ordered InAs0.5Sb0.5 (Pmc21), neutral O(i), relative to the pure elements, supercell of 32 atoms
functional: DFT-r2SCAN
defect formation energy: -1.07 eV

Hf2PtSe4Te2, neutral Te-on-Se antisite (site 2 of 4) in a sheet, 27-atom cell, from the pure elements
functional: r2SCAN+rVV10+SOC
remark: doubtful: it includes the strain energy of another functional's geometry
defect formation energy: 0.74 eV

Pb3SnSSe3 (Amm2), neutral Sn(S), relative to the pure elements, supercell of 32 atoms
functional: DFT-HSE06
remark: doubtful: it includes the strain energy of another functional's geometry
defect formation energy: 2.61 eV

ordered Cd0.75Zn0.25S (Amm2), neutral Zn(i), relative to the pure elements, supercell of 32 atoms
functional: r2SCAN+SOC
remark: doubtful: it includes the strain energy of another functional's geometry
defect formation energy: 2.44 eV

V6WSi (Pm-3), neutral Va(V), relative to the pure elements, supercell of 32 atoms
functional: DFT-HSE06
remark: doubtful: it includes the strain energy of another functional's geometry
defect formation energy: 3.42 eV

Y2ScCu3 (P4/mmm), neutral Vac(Y), relative to the pure elements, supercell of 24 atoms
functional: PET-OMat-S (machine-learned potential)
defect formation energy: 2.01 eV

Ca2TaPt3Si4 (P-4m2), neutral Ta vacancy, 40-atom cell, from the pure elements
functional: DFT (LDA)
remark: doubtful: it includes the strain energy of another functional's geometry
defect formation energy: 1.80 eV

ordered Sn0.25Ge0.3125Si0.4375 (P3m1), neutral Vac(Si) (site 2 of 7), relative to the pure elements, supercell of 48 atoms
functional: MACE-MPA-0 (machine-learned potential)
defect formation energy: 0.59 eV

NbW3MoC5 (P3m1), neutral Mo vacancy, 40-atom cell, from the pure elements
functional: PET-MAD-S 1.6 (machine-learned potential)
defect formation energy: 5.72 eV

MgCu3Zn9 (P-1), neutral Vac(Cu) (next to 10 Zn), relative to the pure elements, supercell of 26 atoms
functional: DFT-r2SCAN
defect formation energy: 0.53 eV

Ti4C3Bi (R-3m), neutral Vac(Bi), relative to the pure elements, supercell of 32 atoms
functional: DFT-HSE06
remark: doubtful: it includes the strain energy of another functional's geometry
defect formation energy: 0.03 eV

Sr4Ti4O11 (Pmm2), neutral Vac(O) (site 5 of 5), relative to the pure elements, supercell of 38 atoms
functional: DFT-PBEsol
defect formation energy: 5.75 eV

La5GaAl2 (I4/mcm), neutral Vac(Al), relative to the pure elements, supercell of 32 atoms
functional: DFT-PBEsol
defect formation energy: 1.39 eV

Ni7Au2 (P-31m), neutral Au vacancy, 27-atom cell, Au-rich
functional: r2SCAN+rVV10
remark: doubtful: it includes the strain energy of another functional's geometry
defect formation energy: 0.36 eV

Pd3AgCu2 (P4/mmm), neutral H(i), relative to the pure elements, supercell of 24 atoms
functional: DFT-PBEsol
defect formation energy: -0.29 eV

Au4GaSnSb2 (I4/mmm), neutral Sb(Au) (next to 1 Ga, 4 Sb and 1 Sn), relative to the pure elements, supercell of 32 atoms
functional: SevenNet-0 (machine-learned potential)
defect formation energy: 0.05 eV

BaNiCu2 (R3m), neutral Vac(Ni), relative to the pure elements, supercell of 32 atoms
functional: r2SCAN+rVV10
defect formation energy: 0.62 eV

Pt3TeSSe4 (P3m1), neutral Te(Se) (site 4 of 4), relative to the pure elements, supercell of 36 atoms
functional: rev-vdW-DF2
remark: doubtful: it includes the strain energy of another functional's geometry
defect formation energy: 0.24 eV

Zr3RuFe2 (P4/mmm), neutral Vac(Ru), relative to the pure elements, supercell of 24 atoms
functional: DFT-r2SCAN
remark: doubtful
defect formation energy: 2.23 eV

La3Y2ScTe6 (C2/m), neutral Vac(Te) (next to 3 La, 2 Sc and 1 Y), relative to the pure elements, supercell of 36 atoms
functional: DFT-r2SCAN
defect formation energy: 4.10 eV

Ga5AlP3Sb3 (Pmm2), neutral Vac(Ga) (site 4 of 5), relative to the pure elements, supercell of 24 atoms
functional: DFT-r2SCAN
defect formation energy: 4.09 eV

Pb7S5Se2 (I4/mmm), neutral Vac(Se), relative to the pure elements, supercell of 28 atoms
functional: DFT-HSE06
remark: doubtful: it includes the strain energy of another functional's geometry
defect formation energy: 2.09 eV

GdSnO (P4/nmm), neutral O vacancy, 24-atom cell, from the pure elements
functional: MACE-MPA-0 (machine-learned potential)
defect formation energy: 6.52 eV

YGe2TaO8 (I-4), neutral O vacancy (site 1 of 2), 24-atom cell, from the pure elements
functional: DFT-PBEsol
defect formation energy: 3.69 eV

Pt4Au5 (I4/mmm), neutral H(i), platinum-rich, 27 atoms/cell
functional: DFT-r2SCAN
remark: doubtful
defect formation energy: 0.28 eV

Ag2Cr3TaS8 (P2/m), neutral H(i), relative to the pure elements, supercell of 28 atoms
functional: SevenNet-0 (machine-learned potential)
remark: not the ground state
defect formation energy: 2.11 eV

Ga7AlSb8 (Pmm2), neutral Al-on-Ga antisite (site 2 of 5), 32-atom cell, from the pure elements
functional: PET-OMat-S (machine-learned potential)
defect formation energy: -0.01 eV

TiMoSi (Pnma), neutral N(i), relative to the pure elements, supercell of 24 atoms
functional: vdW-DF-C09
remark: doubtful: it includes the strain energy of another functional's geometry
defect formation energy: -0.82 eV

Mo4Se5Te3 (Pm), neutral Se-on-Mo antisite (site 3 of 4), 24-atom cell, from the pure elements
functional: DFT-HSE06
remark: doubtful: it includes the strain energy of another functional's geometry
defect formation energy: 4.75 eV

LaSc2BiO6 (Pmm2), neutral Vac(Sc), relative to the pure elements, supercell of 30 atoms
functional: DFT-PBEsol
defect formation energy: 11.82 eV

PdAg5Sn2 (P3m1), neutral Sn interstitial, 32-atom cell, from the pure elements
functional: DFT-PBEsol
remark: doubtful: the cell, or its vacuum, may be too small for this result
defect formation energy: 1.86 eV

CsLaTe2 (R-3m), neutral Vac(La), relative to the pure elements, supercell of 28 atoms
functional: DFT-HSE06
remark: doubtful: it includes the strain energy of another functional's geometry
defect formation energy: 8.36 eV